First-principles data

| Formula | Space group | System | Functional | Remark | Lowest principal value of the elastic dipole difference, saddle point minus orientation-averaged ground state (positive = expansive) [eV] | Middle eigenvalue of ΔP = P_saddle − ⟨P_ground state⟩, with ⟨ ⟩ the average over orientations (positive for lattice expansion) [eV] | Largest principal value of the saddle-point elastic dipole tensor relative to the orientationally averaged ground-state dipole tensor (positive for lattice expansion) [eV] |
|---|---|---|---|---|---|---|---|
| bromellite (BeO) | - | diffusion of the Ga_Be-V_Be complex, path: the lowest for long-range travel within one plane, charge -1 | r²SCAN | a rival form or path lies close; not checked against measurements | -1.4 | 0.6 | 11.8 |
| quartz-type GeO2 | - | Fe_i diffusion, path: the lowest for long-range travel along one line, charge +3 | PBEsol | the supercell may bias an open shell's anisotropy; not checked against measurements | -3.3 | -1.2 | 4.8 |
| zinc-blende ZnSe | F-43m, no. 216 | F_i diffusion, path: the lowest for long-range travel, charge -1 | r²SCAN | not checked against measurements | -4.1 | -2.4 | 4.7 |
| zinc-blende ZnS | - | Br_i diffusion, path: the lowest for long-range travel, charge +1 | PBEsol | not checked against measurements | -2.3 | -1.9 | 2.1 |
| theta-Al2O3 | - | Sb_i diffusion, path: the lowest for long-range travel along one line, charge -1 | PBEsol | not checked against measurements | -3.6 | 3.5 | 12.3 |
| cubic Y2O3 | - | Fe_i diffusion, path: the lowest for long-range travel, charge 0 | r²SCAN | a rival form or path lies close; the supercell may bias an open shell's anisotropy; not checked against measurements | -3.9 | 4.0 | 6.2 |
| zinc-blende InP | - | diffusion of the Hf_In-V_In complex, path: the lowest for long-range travel, charge -2 | PBEsol | the same calculation in r2SCAN missed its lab check | -2.0 | 1.6 | 4.5 |
| rhombohedral LaAlO3 | R-3c, no. 167 | Ru_i diffusion, path: the lowest for long-range travel, charge +1 | r²SCAN | rough, as the host's stress is far from linear; a rival form or path lies close; the supercell may bias an open shell's anisotropy; an unconfirmed saddle; depends on the cell's size; not checked against measurements | -7.2 | 8.9 | 16.6 |
| hexagonal La2O3 | P-3m1 | Ca migration by the interstitial mechanism, path: the lowest for long-range travel within one plane, charge +2 | PBEsol | not checked against measurements | -0.8 | 1.4 | 23.3 |
| cubic Sc2O3 | - | diffusion of the Sn_Sc-V_Sc complex, path: the lowest for long-range travel, charge -2 | HSE06 | a rival form or path lies close; not checked against measurements | -8.3 | 2.1 | 15.5 |
| tetragonal rutile SnO2 | - | interstitial vanadium diffusion, path: the lowest for long-range travel along one line, charge +4 | HSE06 | the supercell may bias an open shell's anisotropy; not checked against measurements | 3.5 | 4.6 | 4.6 |
| zinc-blende GaAs | F-43m | Mo migration by the interstitial mechanism, path: the lowest for long-range travel, charge 0 | HSE06 | a change of spin could lower the barrier; the same calculation in r2SCAN missed its lab check | 4.6 | 10.5 | 11.4 |
| fcc Ni | - | diffusion of the W_Ni-V_Ni complex, path: the lowest for long-range travel | PBEsol | the same calculation in RPBE missed its lab check | -6.0 | -1.6 | 5.5 |
| rock-salt ZrN | Fm-3m, no. 225 | diffusion of the In_Zr-V_Zr complex, path: the lowest for long-range travel | RPBE | a rival form or path lies close; not checked against measurements | 5.5 | 9.6 | 24.5 |
| c-BN | - | S_i diffusion, path: the lowest for long-range travel, charge 0 | PBEsol | not checked against measurements | -24.0 | -2.3 | 21.7 |
| bixbyite In2O3 | Ia-3, no. 206 | diffusion of the Sc_In-V_In complex, path: the lowest for long-range travel, charge -3 | r²SCAN | a rival form or path lies close; not checked against measurements | -3.8 | 0.9 | 9.0 |
| zircon-type HfSiO4 | - | Pd_i diffusion, path: the lowest for long-range travel along one line, charge 0 | r²SCAN | not checked against measurements | -3.1 | -1.3 | 2.3 |
| CaF2 | Fm-3m, no. 225 | S_i diffusion, path: the lowest for long-range travel, charge +2 | HSE06 | a rival form or path lies close; not checked against measurements | -2.3 | 1.6 | 9.1 |
| ZrSiO4 | I41/amd | Al migration by the interstitial mechanism, path: the lowest for long-range travel along one line, charge +3 | PBEsol | not checked against measurements | 0.3 | 3.8 | 4.6 |
| anatase TiO2 | I41/amd | Ru migration by the interstitial mechanism, path: the lowest for long-range travel, charge +4 | PBEsol | a rival form or path lies close; the supercell may bias an open shell's anisotropy; not checked against measurements | -9.9 | -4.0 | 2.8 |
| body-centered cubic W | - | diffusion of the Ni_W-V_W complex, path: the lowest for long-range travel | r²SCAN | the same calculation in PBEsol missed its lab check | -4.7 | 2.4 | 2.8 |
| rock-salt MgO | - | Fe_i diffusion, path: the lowest for long-range travel, charge +2 | PBEsol | a rival form or path lies close; the supercell may bias an open shell's anisotropy; not checked against measurements | -3.4 | 2.0 | 4.4 |
| zinc-blende AlAs | - | diffusion of the Zn_Al-V_Al complex, path: the lowest for long-range travel, charge -4 | r²SCAN | the pair may not be bound; a rival form or path lies close; not checked against measurements | -3.9 | -1.7 | 4.1 |